hydrogen interstitial (H_i) in a-InGaZnO4 quenched at a rate of 3 K/ps, 168-atom model no. 3, E_F = E_CBM, chemical potential from ½H2 by DFT (r2SCAN) (remark: a learned potential made the glass; not checked against measurements) → E_form (q = +1, most stable site) -1.02 eV, formation energy of the charge -1 defect at its most stable site, with only hydrides counted in the -1 state 1.12 eV